Task: estimate the PBE0-D3(BJ)/SMD//B3LYP-D4 with 12 explicit outer waters result for the half-reaction [Fe(CN)2(H2O)4]⁺(aq) + e⁻ → [Fe(CN)2(H2O)4](aq) (ligand, in any protonation state: cyanide) (remark: the method's mean absolute error on like measurements is 0.19 V).
Answer: standard reduction potential vs SHE 1.11 V

Task: estimate the ωB97M-V/SMD//B3LYP-D4 with no outer waters and a literature proton hydration energy result for the aqueous half-reaction [VOF(H2O)4]⁺ + e⁻ ⇌ [VF(OH)2(H2O)3] (remark: this method missed its lab check; the method's mean absolute error on like measurements is 0.49 V).
Answer: standard reduction potential vs SHE 0.36 V

Task: estimate the LC-ωPBE-D3(BJ)/SMD//B3LYP-D4 with no outer waters and a literature proton hydration energy result for the aqueous half-reaction [GeF2(OH)2(H2O)2] + 2 e⁻ ⇌ [GeOF2]²⁻ + 3 H2O (remark: the same calculation in ωB97M-V/SMD missed its lab check; the method's mean absolute error on like measurements is 0.44 V).
Answer: standard reduction potential vs SHE -0.93 V

Q: What does PBE0-D3(BJ)/SMD//B3LYP-D4 with 12 explicit outer waters give for the half-cell reaction [Ni(NH3)(H2O)5]³⁺(aq) + e⁻ ⇌ [Ni(NH3)(H2O)5]²⁺(aq) (remark: the method's mean absolute error on like measurements is 0.19 V)?
A: The standard reduction potential vs SHE is 2.56 V.

Task: estimate the ωB97M-V/C-PCM//B3LYP-D4 with no outer waters result for the proton-coupled electron transfer [TiOCl(H2O)4]⁺ + e⁻ + H⁺ → [TiCl(OH)(H2O)4]⁺ in water (remark: the same calculation in ωB97M-V/SMD missed its lab check).
Answer: standard reduction potential vs SHE 0.40 V

Task: estimate the LC-ωPBE-D3(BJ)/SMD//B3LYP-D4 with no outer waters and a literature proton hydration energy result for the aqueous half-reaction [Cu(C5HF6O2)(H2O)4]⁺ + e⁻ → [Cu(C5HF6O2)(H2O)2] + 2 H2O (ligand, in any protonation state: hexafluoroacetylacetonate) (remark: the same calculation in ωB97M-V/SMD missed its lab check; the method's mean absolute error on like measurements is 0.44 V).
Answer: standard reduction potential vs SHE 0.52 V

Q: What does PBE0-D3(BJ)/SMD//B3LYP-D4 with no outer waters give for the electrode half-reaction [WO2F2(H2O)2] + H⁺ + e⁻ = [WOF2(OH)(H2O)2] in water (remark: the same calculation in ωB97M-V/SMD missed its lab check; the method's mean absolute error on like measurements is 0.38 V)?
A: The standard reduction potential vs SHE is -0.54 V.

Task: estimate the r2SCAN-D4/SMD//B3LYP-D4 with no outer waters result for the aqueous half-reaction [TeO2F3(OH)]²⁻ + 2 H⁺ + 2 e⁻ ⇌ [TeOF3(OH)]²⁻ + H2O (remark: the same calculation in ωB97M-V/SMD missed its lab check; the method's mean absolute error on like measurements is 0.26 V).
Answer: standard reduction potential vs SHE 0.89 V

Q: What does DLPNO-CCSD(T)/CBS//B3LYP-D4 plus ωB97M-V/SMD solvation with no outer waters give for the aqueous half-reaction [SbOF4(OH)]²⁻ + 2 H⁺ + 2 e⁻ ⇌ [SbF4(OH)]²⁻ + H2O (remark: the same calculation in ωB97M-V/SMD missed its lab check; the method's mean absolute error on like measurements is 0.29 V)?
A: The standard reduction potential vs SHE is 0.46 V.

Task: estimate the LC-ωPBE-D3(BJ)/SMD//B3LYP-D4 with no outer waters result for the electrode half-reaction [WF4(OH)(H2O)] + H⁺ + e⁻ = [WF4(H2O)2] in water (remark: the same calculation in ωB97M-V/SMD missed its lab check; the method's mean absolute error on like measurements is 0.44 V).
Answer: standard reduction potential vs SHE -0.20 V

Task: estimate the PBE0-D3(BJ)/SMD//B3LYP-D4 with 12 explicit outer waters result for the aqueous half-reaction [Cu(H2PO4)2(H2O)3] + e⁻ ⇌ [Cu(H2PO4)2(H2O)]⁻ + 2 H2O (ligand, in any protonation state: phosphate) (remark: the method's mean absolute error on like measurements is 0.19 V).
Answer: standard reduction potential vs SHE -0.09 V